Q: What does PBE+D3(BJ) give for B₄SbP₃ (P4̄3m) ((110) biaxial strain, ε = +1%)?
A: The mh* (harmonic average over directions) is 0.290 m_e.

Q: What does AM05 give for SrHfO₃ (Imma) (remark: doubtful)?
A: The mh* (harmonic average over directions) is 2.157 m_e.

Task: estimate the GGA-PBEsol result for CsGeClI2 (Pmm2).
Answer: mh* (harmonic average over directions) 0.091 m_e

Q: What does GGA-PBE give for MgCdZn₂S₄ (Pm) (remark: doubtful)?
A: The mh* (harmonic average over directions) is 0.441 m_e.

Q: What does GGA-PBEsol give for KBiTi₂O₆ (Amm2)?
A: The mh* (harmonic average over directions) is 1.555 m_e.

Q: What does rev-vdW-DF2 give for YNbO₄ (P2₁) ((001) biaxial strain, ε = -3%)?
A: The mh* (harmonic average over directions) is 1.720 m_e.

Task: estimate the DFT-LDA result for Ga₅B₂N₇ (R3m).
Answer: mh* (harmonic average over directions) 0.494 m_e

Q: What does GGA-PBEsol give for ZrSn₃S₈ (R3̄m) ((0001) biaxial strain, ε = +0.75%)?
A: The mh* (harmonic average over directions) is 0.993 m_e.

Task: estimate the revPBE result for Ba₂ZrSnO₆ (P4/mmm).
Answer: mh* (harmonic average over directions) 1.481 m_e

Q: What does DFT-LDA give for Ge2SiN4 (I-42d) (+2% biaxial strain in the (001) plane, other dimensions held) (remark: doubtful)?
A: The mh* (harmonic average over directions) is 1.483 m_e.

Q: What does GGA-PBE give for rorisite (CaFCl) (P4/nmm) (remark: doubtful)?
A: The mh* (harmonic average over directions) is 6.353 m_e.

Q: What does DFT-LDA give for WSeTe (P6₃mc)?
A: The mh* (harmonic average over directions) is 0.964 m_e.

Q: What does PBE+D3(BJ) give for W₄S₃Se₅ (Pm) (+2.4% [010]/[001] shear strain)?
A: The mh* (harmonic average over directions) is 0.747 m_e, the ΔE vs. the undeformed cell is 0.779 meV per atom and the shearing stress is 0.540 GPa.

Task: estimate the DFT-LDA result for CaPbHf₂O₆ (P4/mmm) (remark: doubtful).
Answer: mh* (harmonic average over directions) 1.780 m_e

Task: estimate the GGA-PBE result for Ga₄AlP₅ (Cm) ((001) biaxial strain, ε = +2%).
Answer: mh* (harmonic average over directions) 0.218 m_e, ΔE vs. the undeformed cell 7.440 meV per atom and mean in-plane stress (negative in compression) 2.876 GPa

Q: What does GGA-PBEsol give for SnSi₃O₈ (P3) (remark: doubtful)?
A: The mh* (harmonic average over directions) is 2.371 m_e.